Calculated properties

formula, symmetry, case, functional, remark, largest shift of a host atom [Å]
monoclinic lithium titanium pyrophosphate (LiTiP2O7), P2_1, "neutral titanium vacancy (V_Ti), 44-atom cell", DFT-r2SCAN, -, 2.611
monoclinic TaOCl2Br, C2/m, "neutral tantalum vacancy (V_Ta), 30-atom cell", r2SCAN+D3(BJ), -, 2.354
Fr2AgSbCl6, Fm-3m, "neutral H interstitial, 30-atom cell", DFT-HSE06, -, 0.171
cubic calcium iron antimonide (CaFe4Sb12), Im-3, "neutral calcium interstitial (Ca_i), 34-atom cell", DFT-r2SCAN, doubtful, 0.913
monoclinic silver tin antimonide (Ag2SnSb), P2_1/m, "neutral hydrogen in an interstitial position (H_i), 32-atom cell", DFT-r2SCAN, -, 0.548
tetragonal Ba-Pd-Au-Sn compound Ba2Pd3AuSn4, P-4m2, "neutral palladium interstitial (Pd_i), 30-atom cell", DFT-r2SCAN, -, 0.391
HgZnSe2, P3m1, "neutral Hg interstitial, 48-atom cell", DFT-r2SCAN, -, 1.385
hexagonal zirconium aluminum carbide (Zr4AlC3), P6_3/mmc, "neutral carbon interstitial (C_i), 48-atom cell", DFT-r2SCAN, -, 0.122
Mg14MnBi, P-6m2, "neutral Mn interstitial, 32-atom cell", DFT-r2SCAN, -, 0.836
hexagonal hafnium nickel antimonide (Hf5NiSb3), P6_3/mcm, "neutral nitrogen in an interstitial position (N_i), 36-atom cell", DFT-r2SCAN, -, 0.387
Cu3Au-type PtCu3, -, "neutral oxygen in an interstitial position (O_i), 32-atom cell", DFT-r2SCAN, -, 0.177
Sc3Te4, Pbam, "neutral Te interstitial, 28-atom cell", DFT-r2SCAN, doubtful: a label or description may not fit the structure that was computed, 0.904
tetragonal Hf-Zn compound HfZn8, I4/mmm, "neutral carbon in an interstitial position (C_i), 27-atom cell", DFT-r2SCAN, -, 0.141
cubic francium lutetium silver bromide (Fr2LuAgBr6), Fm-3m, "neutral francium interstitial (Fr_i), 30-atom cell", DFT-r2SCAN, -, 0.854
rhombohedral strontium magnesium yttrium sulfide (Sr3MgY3S8), R-3m, "neutral carbon in an interstitial position (C_i), 30-atom cell", DFT-r2SCAN, -, 1.214
cubic copper tin sulfide (CuSn2S4), Fd-3m, "neutral sulfur vacancy (V_S), 28-atom cell", DFT-r2SCAN, -, 0.502